DFT results

PBEsol + harmonic transition-state theory on rescaled r2SCAN geometries and vibrations run on AlOs (space group Pm-3m, cubic), Cl_i migration, under 1 bar of Cl2, as if the solution stayed dilute and no compound formed (remark: not checked against measurements; the small cell strains the saddle, raising its energy; the barrier differs much at the rougher settings that chose the path) finished: log10 of the permeability in atoms/(m s) (100 °C) = -72.6, log10 of the permeability in atoms/(m s) (400 °C) = -32.4, log10 of the permeability in atoms/(m s) (800 °C) = -13.7
PBEsol + harmonic transition-state theory on rescaled r2SCAN geometries and vibrations run on TaC (space group Fm-3m), N migration by the interstitial mechanism, under 1 bar of N2, as if the solution stayed dilute and no compound formed (remark: not checked against measurements) finished: log10 of the permeability in atoms/(m s) (100 °C) = -47.7, log10 of the permeability in atoms/(m s) (400 °C) = -18.4, log10 of the permeability in atoms/(m s) (800 °C) = -4.7
r2SCAN + harmonic transition-state theory run on NiSi (space group Pnma, orthorhombic), B_i migration, in the fastest direction, along [100], under 1 bar each of B2H6 and H2, as if the solution stayed dilute and no compound formed (remark: not checked against measurements; a lower path may have been missed) finished: log10 of the permeability in atoms/(m s) (100 °C) = -12.7, log10 of the permeability in atoms/(m s) (400 °C) = 5.4, log10 of the permeability in atoms/(m s) (800 °C) = 13.9
PBEsol + harmonic transition-state theory on rescaled r2SCAN geometries and vibrations run on Al3Sc (space group Pm-3m, cubic), O_i migration, under 1 bar of O2, as if the solution stayed dilute and no compound formed (remark: not checked against measurements; beyond the dilute limit, so only a formal value) finished: log10 of the permeability in atoms/(m s) (100 °C) = 50.8, log10 of the permeability in atoms/(m s) (400 °C) = 36.1, log10 of the permeability in atoms/(m s) (800 °C) = 29.3
RPBE + harmonic transition-state theory on rescaled r2SCAN geometries and vibrations run on AlRu (space group Pm-3m, cubic), He_i migration, under 1 bar of He, as if the solution stayed dilute and no compound formed (remark: not checked against measurements; the barrier differs much at the rougher settings that chose the path) finished: log10 of the permeability in atoms/(m s) (100 °C) = -52.9, log10 of the permeability in atoms/(m s) (400 °C) = -21.9, log10 of the permeability in atoms/(m s) (800 °C) = -7.6
PBEsol + harmonic transition-state theory on rescaled r2SCAN geometries and vibrations run on Mo (space group Im-3m, cubic), P_i migration, under 1 bar each of PH3 and H2, as if the solution stayed dilute and no compound formed (remark: not checked against measurements; the barrier differs much at the rougher settings that chose the path) finished: log10 of the permeability in atoms/(m s) (100 °C) = -30.7, log10 of the permeability in atoms/(m s) (400 °C) = -7.1, log10 of the permeability in atoms/(m s) (800 °C) = 4.0
r2SCAN + harmonic transition-state theory run on Ir (space group Fm-3m, cubic), S_i migration, under 1 bar of S2, as if the solution stayed dilute and no compound formed (remark: not checked against measurements; the small cell strains the interstitial, raising its energy; the small cell strains the saddle, raising its energy) finished: log10 of the permeability in atoms/(m s) (100 °C) = -68.8, log10 of the permeability in atoms/(m s) (400 °C) = -30.5, log10 of the permeability in atoms/(m s) (800 °C) = -12.6
r2SCAN+rVV10 + harmonic transition-state theory on rescaled r2SCAN geometries and vibrations run on Rh (space group Fm-3m), Ar migration by the interstitial mechanism, under 1 bar of Ar, as if the solution stayed dilute and no compound formed (remark: not checked against measurements; the small cell strains the interstitial, raising its energy; the small cell strains the saddle, raising its energy) finished: log10 of the permeability in atoms/(m s) (100 °C) = -162.2, log10 of the permeability in atoms/(m s) (400 °C) = -83.1, log10 of the permeability in atoms/(m s) (800 °C) = -46.3
PBEsol + harmonic transition-state theory on rescaled r2SCAN geometries and vibrations run on NTa (space group P-6m2, hexagonal), H_i migration, no tunneling, in the fastest direction, along [001], under 1 bar of H2, as if the solution stayed dilute and no compound formed (remark: not checked against measurements) finished: log10 of the permeability in atoms/(m s) (100 °C) = -12.6, log10 of the permeability in atoms/(m s) (400 °C) = 1.8, log10 of the permeability in atoms/(m s) (800 °C) = 8.5
r2SCAN + harmonic transition-state theory run on AlNi (space group Pm-3m, cubic), S_i migration, under 1 bar each of H2S and H2, as if the solution stayed dilute and no compound formed (remark: not checked against measurements; the small cell strains the saddle, raising its energy) finished: log10 of the permeability in atoms/(m s) (100 °C) = -45.5, log10 of the permeability in atoms/(m s) (400 °C) = -16.4, log10 of the permeability in atoms/(m s) (800 °C) = -2.7
PBEsol + harmonic transition-state theory on rescaled r2SCAN geometries and vibrations run on Al2Cu (space group I4/mcm, tetragonal), O_i migration, in the fastest direction, along [001], under 1 bar each of H2O and H2, as if the solution stayed dilute and no compound formed (remark: not checked against measurements; beyond the dilute limit, so only a formal value) finished: log10 of the permeability in atoms/(m s) (100 °C) = 21.9, log10 of the permeability in atoms/(m s) (400 °C) = 21.2, log10 of the permeability in atoms/(m s) (800 °C) = 21.0
r2SCAN+rVV10 + harmonic transition-state theory on rescaled r2SCAN geometries and vibrations run on Ni3Si (space group Pm-3m, cubic), O_i migration, under 1 bar each of H2O and H2, as if the solution stayed dilute and no compound formed (remark: not checked against measurements) finished: log10 of the permeability in atoms/(m s) (100 °C) = -35.8, log10 of the permeability in atoms/(m s) (400 °C) = -10.7, log10 of the permeability in atoms/(m s) (800 °C) = 1.1
r2SCAN+rVV10 + harmonic transition-state theory on rescaled r2SCAN geometries and vibrations run on Ru (space group P6_3/mmc, hexagonal), O_i migration, in the fastest direction, along [001], under 1 bar of O2, as if the solution stayed dilute and no compound formed (remark: the same calculation in r2SCAN missed its lab check on diffusivities; reaching this path from the most stable site may cost more) finished: log10 of the permeability in atoms/(m s) (100 °C) = -13.4, log10 of the permeability in atoms/(m s) (400 °C) = 0.4, log10 of the permeability in atoms/(m s) (800 °C) = 6.8
r2SCAN+rVV10 + harmonic transition-state theory on rescaled r2SCAN geometries and vibrations run on TiAl3 (space group I4/mmm), Cl migration by the interstitial mechanism, in the fastest direction, within the (001) plane, under 1 bar each of HCl and H2, as if the solution stayed dilute and no compound formed (remark: not checked against measurements) finished: log10 of the permeability in atoms/(m s) (100 °C) = -48.0, log10 of the permeability in atoms/(m s) (400 °C) = -19.0, log10 of the permeability in atoms/(m s) (800 °C) = -5.5
r2SCAN+rVV10 + harmonic transition-state theory on rescaled r2SCAN geometries and vibrations run on Al (space group Fm-3m, cubic), O_i migration, under 1 bar of O2, as if the solution stayed dilute and no compound formed (remark: the same calculation in r2SCAN missed its lab check on diffusivities; beyond the dilute limit, so only a formal value) finished: log10 of the permeability in atoms/(m s) (100 °C) = 50.2, log10 of the permeability in atoms/(m s) (400 °C) = 36.1, log10 of the permeability in atoms/(m s) (800 °C) = 29.6
r2SCAN+rVV10 + harmonic transition-state theory on rescaled r2SCAN geometries and vibrations run on IrAl (space group Pm-3m), Cl migration by the interstitial mechanism, under 1 bar each of HCl and H2, as if the solution stayed dilute and no compound formed (remark: not checked against measurements; the real crystal is probably full of vacancies, unlike this ideal one; the small cell strains the interstitial, raising its energy; the small cell strains the saddle, raising its energy) finished: log10 of the permeability in atoms/(m s) (100 °C) = -118.5, log10 of the permeability in atoms/(m s) (400 °C) = -58.0, log10 of the permeability in atoms/(m s) (800 °C) = -29.9